DFT results

At the r2SCAN level, Ni₂₀Sn₃B₆ [Fm3̄m] shows a mean Bader basin volume (Ni) of 10.4 Å³, a mean Bader basin volume (Sn) of 14.6 Å³ and a mean Bader basin volume (B) of 7.4 Å³.
At the r²SCAN shifted to the HSE06 gap level, Ag2HgNpO6 [P-1] shows a refractive index at 589 nm (at 52° from a) of 2.41, a refractive index at 589 nm (at 29° from b) of 3.09 and a refractive index at 589 nm (at 12° from c) of 3.15.
According to r2SCAN, Y₂Cu₃AlGe₄ [P4̄m2] has a unscreened plasma energy of free electrons of 2.87 eV, a least unscreened plasma energy over polarisations of 1.50 eV, a lowest plasmon of 15.43 eV, a sunlight absorbed by an opaque piece of 43 %, a daylight through a 10 nm film of 20 % and a width of hyperbolic range of 0.00 eV.
At the r2SCAN level, Ba₃InNb₂O₉ [P3̄m1] shows a field gradient Vzz (In) of -0.87 ×10²¹ V/m², a field gradient's asymmetry (In) of 0.00, a quadrupole coupling size (In) of 16.2 MHz and a highest NQR line (In) of 2.69 MHz.